First-principles data

formula & space group & system & experimental value & functional & calculated smallest valence-to-conduction band gap at the same k-point [eV] \\
\hline
PbSe & Cmcm & at 4 GPa & PbSe (rocksalt, Fm-3m) at ambient pressure: smallest direct gap = 0.29 eV (300 K, direct) & HSE06@PBE & 1.019 \\